DFT results

According to DFT (r2SCAN), CaLaSi4 (space group I-4m2, tetragonal) has a colour CIELAB (L*) of 76, a colour CIELAB (a*) of 1, a colour CIELAB (b*) of 3 and a colour CIELAB (C*) of 4.
At the DFT (r2SCAN) level, La2NbO5 (space group I4/m, tetragonal) shows a mean Bader basin volume (La) of 18.6 Å³, a mean Bader basin volume (Nb) of 13.2 Å³ and a mean Bader basin volume (O) of 14.9 Å³.
According to DFT (r2SCAN), AgBaGeNaS4 (space group I-4, tetragonal) has an energy above hull of 3 meV/atom, a cohesive energy of 3.88 eV/atom and a density of 3.99 g/cm³.
At the DFT (r2SCAN) level, CsLiS3Zr (space group Cmcm, orthorhombic) shows a distance to the next valence band of 0.00 eV.
According to r2SCAN+U, CrO6Ra2U (space group Fm-3m, cubic) has a site moments (Cr) of 2.50 μB and a site moments (U) of -0.87 μB.
At the r2SCAN+U+rVV10 level, Br6NiSr2 (space group P2_1/c, monoclinic) shows an electrons per atom (filled shells, Ni 3d) of 8.3, a band centre from the valence band top (filled shells, Ni 3d) of -3.27 eV, an electrons per atom (filled shells, Br 4p) of 5.7 and a band centre from the valence band top (filled shells, Br 4p) of -1.58 eV.
At the r2SCAN+U level, Ba3F10Np (space group Cmcm, orthorhombic) shows an other spins edge below the valence band top of 2.09 eV and an other spins edge above the conduction band bottom of 0.84 eV.
At the hybrid DFT (HSE06) level, TlIrOCl4 (space group C2/m) shows a theoretical band gap of 0.00 eV.
According to r2SCAN+rVV10, CrSe4U (space group P2/m, monoclinic) has a formation energy of -1.08 eV/atom.
At the r2SCAN+rVV10 level, C6H5CuN4O2S (space group P21/c) shows a hole mass (along a) of 2.4 m_e.
According to DFT (r2SCAN), CsKNbF6 (space group P-31c) has an energy above hull of 43 meV/atom, a cohesive energy of 4.70 eV/atom and a density of 3.11 g/cm³.
At the DFT (r2SCAN) level, Ni3PtY4 (space group Pm, monoclinic) shows an absorption of a small sphere in water (400 to 700 nm) of 17 μm²/μm³ and an absorption of a small sphere in water (700 to 1350 nm) of 5.1 μm²/μm³.
According to r2SCAN+rVV10, As2CdSr2 (space group Cmc2_1, orthorhombic) has a mean Bader basin volume (Sr) of 20.6 Å³, a mean Bader basin volume (Cd) of 23.0 Å³ and a mean Bader basin volume (As) of 39.2 Å³.
According to hybrid DFT (HSE06), CuNiPuO6 (space group P42nm) has a sizes of the largest moments within atomic spheres (Ni) of 1.56 μB, a sizes of the largest moments within atomic spheres (Pu) of 1.53 μB, a sizes of the largest moments within atomic spheres (Cu) of 1.04 μB and a sizes of the largest moments within atomic spheres (O) of 0.25 μB.
At the DFT (r2SCAN) level, AgAuMgY (space group F-43m, cubic) shows a states at the Fermi level per eV per atom of its element (Y 4d) of 1.18, a states at the Fermi level per eV per atom of its element (Ag 4d) of 0.055 and a states at the Fermi level per eV per atom of its element (Au 5d) of 0.074.
At the DFT (r2SCAN) level, AgRh4Sb3Sr2 (space group P-4m2, tetragonal) shows an absorption of a small sphere in water (400 to 700 nm) of 24 μm²/μm³ and an absorption of a small sphere in water (700 to 1350 nm) of 7.4 μm²/μm³.